First-principles data

| Crystal | System | Method | Remark | Result |
|---|---|---|---|---|
| a-SiO2 with a surface OH coverage of 4.1 per nm² | reaction O-H* + AlMe2(OiPr) → O-AlMe(OiPr)* + CH4 (AlMe2(OiPr) = isopropoxodimethylaluminium) at a full inhibitor layer of (dimethylamino)trimethylsilane (bound by SiMe3(NMe2) + H* → SiC3H9* + C2H7N; 2.8 per nm²), simulation cell cross-section 1.45 nm² | ωB97M-V//r2SCAN+rVV10 | not checked against measurements; one patch of a glass that a learned potential made; the slab has a lower form | transition-state energy (relative to the separated reactants) 0.19 eV; activation barrier (from the adsorbed state) 0.93 eV; shift of the transition-state energy by the inhibitor (inhibited less uninhibited surface, each at its best site) 1.13 eV; reaction energy (from the separated reactants to the adsorbed products) -2.33 eV; reaction energy (from the separated reactants to the separated products) -2.15 eV |
| a-Al2O3 with a surface OH coverage of 7.2 per nm² | reaction O-H* + AlMe3 → O-AlMe2* + CH4 (AlMe3 = trimethylaluminium) at a full inhibitor layer of aniline (bound by aniline + OH* → C6H6N* + H2O; 4.5 per nm²), less one molecule per cell,, simulation cell cross-section 1.11 nm² | rev-vdW-DF2//r2SCAN+rVV10 | not checked against measurements; one patch of a glass that a learned potential made; the slab has a lower form | transition-state energy (relative to the separated reactants) 0.10 eV; activation barrier (from the adsorbed state) 0.95 eV; shift of the transition-state energy by the inhibitor (inhibited less uninhibited surface, each at its best site) 1.42 eV; reaction energy (from the separated reactants to the adsorbed products) -1.67 eV; reaction energy (from the separated reactants to the separated products) -1.89 eV |
| non-crystalline SiOₓ of composition x = 1.5 (Si44O66 cell) | reaction Si-O + HF → Si-F + H-O of one molecule with one Si-O bond, for a representative 1.63 Å Si–O bond, attacked Si coordinated by 3 O and 1 Si, leaving O by 2 Si, Si–O–Si angle 146° | r2SCAN on r2SCAN+rVV10 geometries | barely checked against measurements; the glass is a bond-switching model; probably about 0.2 eV too low, to judge by coupled cluster on molecules | transition-state energy (relative to the free gas and the empty glass) 1.20 eV; activation barrier (from the molecule's lowest state beside the bond) 1.49 eV |
| Mo(110) (clean surface) | reaction Hf(NMe2)4 → C8H23HfN4* + H* (by C-H scission; Hf(NMe2)4 = tetrakis(dimethylamido)hafnium) at a full inhibitor layer of aniline (bound by aniline → C6H6N* + ½ H2; 2.6 per nm²), less one molecule per cell,, simulation cell cross-section 1.54 nm² | optB88-vdW//r2SCAN+rVV10 | not checked against measurements | transition-state energy (relative to the separated reactants) -0.53 eV; activation barrier (from the adsorbed state) 0.62 eV; shift of the transition-state energy by the inhibitor (inhibited less uninhibited surface, each at its best site) 2.24 eV; reaction energy (from the separated reactants to the adsorbed products) -1.68 eV |
| W(110) (clean surface) | reaction Ru(EtCp)2 → C14H17Ru* + H* (by C-H scission; Ru(EtCp)2 = bis(ethylcyclopentadienyl)ruthenium) at a full inhibitor layer of pyridine (bound by pyridine → C5H4N* + ½ H2; 4.7 per nm²), less one molecule per cell,, simulation cell cross-section 1.48 nm² | optB88-vdW//r2SCAN+rVV10 | not checked against measurements; the inhibitors move aside, over an unknown barrier | transition-state energy (relative to the separated reactants) 0.29 eV; activation barrier (from the adsorbed state) 1.46 eV; shift of the transition-state energy by the inhibitor (inhibited less uninhibited surface, each at its best site) 3.41 eV; reaction energy (from the separated reactants to the adsorbed products) -0.45 eV |
| a-HfO2 with a surface OH coverage of 6.7 per nm² | reaction [C6H6N]* + HfCl4 → Cl* + [C6H6N]HfCl3 at a full inhibitor layer of aniline (bound by aniline + OH* → C6H6N* + H2O; 4.2 per nm²), simulation cell cross-section 1.19 nm² | rev-vdW-DF2//r2SCAN+rVV10 | not checked against measurements; from a constrained structure, not a true saddle; one patch of a glass that a learned potential made | transition-state energy (relative to the separated reactants) 0.79 eV; activation barrier (from the adsorbed state) 1.23 eV |
| Ru(0001) (clean surface) | reaction [C4H9S]* + MoCl5 → Cl* + [C4H9S]MoCl4 at a full inhibitor layer of butanethiol (bound by BuSH → C4H9S* + ½ H2; 5.7 per nm²), less one molecule per cell,, simulation cell cross-section 1.57 nm² | optB88-vdW//r2SCAN+rVV10 | not checked against measurements; from a constrained structure, not a true saddle; the top may be a constrained point on the way into the layer | transition-state energy (relative to the separated reactants) -1.45 eV |
| hydrogenated a-SiC containing 42 atom % H (Si40C44H60 supercell) | reaction Si-CH3 + HF → Si-F + CH4 of one molecule with one Si-CH3 bond, one site picked for a low TS, d(Si–C) = 1.85 Å, CN(attacked Si) = 4 C, CN(leaving C) = 3 H + 1 Si, angles to the bond at C = 105°, 111°, 116° | rev-vdW-DF2 on r2SCAN+rVV10 geometries | barely checked against measurements; the glass is a bond-switching model; probably about 0.2 eV too low, to judge by coupled cluster on molecules | transition-state energy (relative to the free gas and the empty glass) 1.08 eV; activation barrier (from the molecule's lowest state beside the bond) 1.50 eV |
| amorphous Si3N4 with 4.3 NH2 and 4.3 NH per nm² | reaction N-H* + MoCl5 → N-MoCl4* + HCl at a full inhibitor layer of 1,2,4-triazole (bound by triazole + NH2* → C2H2N3* + NH3; 3.4 per nm²), 1.16 nm² cell | optB88-vdW//r2SCAN+rVV10 | not checked against measurements; its edge-sharing tetrahedra may be unusually reactive; one patch of a glass that a learned potential made; the slab has a lower form | transition-state energy (relative to the separated reactants) 1.35 eV; activation barrier (from the adsorbed state) 2.92 eV; shift of the transition-state energy by the inhibitor (inhibited less uninhibited surface, each at its best site) 2.37 eV; reaction energy (from the separated reactants to the adsorbed products) 0.34 eV; reaction energy (from the separated reactants to the separated products) 0.02 eV |
| bare TiN(100) | reaction [C4H10O3P]* + Mo(cht)(CO)3 → [C4H10O3P]Mo(cht)(CO)2* + CO (Mo(cht)(CO)3 = tricarbonyl(cycloheptatriene)molybdenum) at a full inhibitor layer of butylphosphonic acid (bound by BuPO3H2 → PC4H10O3* + ½ H2; 5.6 per nm²), less one molecule per cell,, 1.78 nm² cell | optB88-vdW//r2SCAN+rVV10 | not checked against measurements; a higher saddle may lie on the way; a spectator ligand has slipped on or left its metal | transition-state energy (relative to the separated reactants) 2.78 eV |
| glassy phosphosilicate network of composition Si32P4O74 with 0.125 P atoms per Si | reaction P-O + HF → P-F + H-O of one molecule with one P-O bond, lowest obtained in a survey of bonds of the same type | r2SCAN on r2SCAN+rVV10 geometries | barely checked against measurements; the glass is a bond-switching model; probably about 0.2 eV too low, to judge by coupled cluster on molecules; a higher saddle may lie on the way; the H passes by way of another atom | transition-state energy (relative to the free gas and the empty glass) 0.51 eV |
| amorphous SiBCN with 8% H (modelled as Si28B24N54C8H10) | reaction B-N + H2O → B-OH + H-N of one molecule with one B-N bond, at one 1.43 Å bond picked as typical, with the attacked B bonded to 3 N, and the leaving N to 3 B at angles of 111° and 123° to the bond | rev-vdW-DF2 on r2SCAN+rVV10 geometries | barely checked against measurements; the glass is a bond-switching model; this glass's gap and easiest reactions may be those of defects; probably about 0.2 eV too low, to judge by coupled cluster on molecules; the attacked bond doesn't fully break | transition-state energy (relative to the free gas and the empty glass) 0.95 eV; activation barrier (from the molecule's lowest state beside the bond) 1.61 eV |
| F-terminated Ge(111) (one F per surface Ge atom) | etch step (*Ge)3GeF + HF(g) → (*Ge)2GeF2 + *GeH (HF breaking the Ge-Ge back bond), supercell cross-section 1.25 nm² | RPBE//r2SCAN+rVV10 | r2SCAN+rVV10 missed its lab check on barriers; a structure isn't fully relaxed | transition-state energy (relative to the separated reactants) 2.04 eV |
| a-Ta2O5 with a surface OH coverage of 4.7 per nm² | reaction O-[C3H9Si]* + Hf(NMe2)4 → O-Hf(NMe2)3* + [C3H9Si]NMe2 (Hf(NMe2)4 = tetrakis(dimethylamido)hafnium) at a full inhibitor layer of (dimethylamino)trimethylsilane (bound by SiMe3(NMe2) + H* → SiC3H9* + C2H7N; 3.9 per nm²), simulation cell cross-section 1.27 nm² | optB88-vdW//r2SCAN+rVV10 | not checked against measurements; from a constrained structure, not a true saddle; one patch of a glass that a learned potential made; the slab has a lower form | transition-state energy (relative to the separated reactants) 2.27 eV; activation barrier (from the adsorbed state) 3.23 eV |
| amorphous hydrogenated silicon carbonitride (a-SiCN:H) containing 39 at.% hydrogen (Si36N22C28H54 model) | reaction Si-H + HCl → Si-Cl + H2 of one molecule with one Si-H bond, single typical site, bond length 1.49 Å, target Si coordination: 1 H, 2 N, 1 C, leaving H coordination: 1 Si | PBE0-D3(BJ) on r2SCAN+rVV10 geometries | barely checked against measurements; the glass is a bond-switching model; probably about 0.2 eV too low, to judge by coupled cluster on molecules | transition-state energy (relative to the free gas and the empty glass) 1.35 eV; activation barrier (from the molecule's lowest state beside the bond) 1.69 eV |
| porous organosilicate glass (SiCOH) with a CH3:Si ratio of 2:3 (Si27C18O45H54 model) | reaction Si-CH3 + HCl → Si-Cl + CH4 of one molecule with one Si-CH3 bond, at one 1.84 Å bond picked for a low transition state, with the attacked Si bonded to O at 1.62, O at 1.62, O at 1.63 and C at 1.84 Å, and the leaving C to 3 H and 1 Si at angles of 111°, 111° and 112° to the bond | rev-vdW-DF2 on r2SCAN+rVV10 geometries | barely checked against measurements; the glass is a bond-switching model; probably about 0.2 eV too low, to judge by coupled cluster on molecules | transition-state energy (relative to the free gas and the empty glass) 1.46 eV; activation barrier (from the molecule's lowest state beside the bond) 1.85 eV |
| bare C54-TiSi2(001) | reaction [C4H9O3P]H* + HfCl4 → [C4H9O3P]HfCl3* + HCl at a full inhibitor layer of butylphosphonic acid (bound by BuPO3H2 → PC4H10O3* + H*; 3.8 per nm²), 1.57 nm² cell | rev-vdW-DF2//r2SCAN+rVV10 | not checked against measurements; the slab has a lower form | transition-state energy (relative to the separated reactants) -0.50 eV; activation barrier (from the adsorbed state) 0.59 eV |
| a-TiO2 with a surface OH coverage of 4.1 per nm² | reaction O-H* + MoCl5 → O-MoCl4* + HCl at a full inhibitor layer of butylphosphonic acid (bound by BuPO3H2 + OH* → PC4H10O3* + H2O; 3.4 per nm²), simulation cell cross-section 1.46 nm² | r2SCAN+rVV10 | not checked against measurements; from a constrained structure, not a true saddle; one patch of a glass that a learned potential made | transition-state energy (relative to the separated reactants) 1.96 eV; activation barrier (from the adsorbed state) 2.70 eV; shift of the transition-state energy by the inhibitor (inhibited less uninhibited surface, each at its best site) 2.94 eV |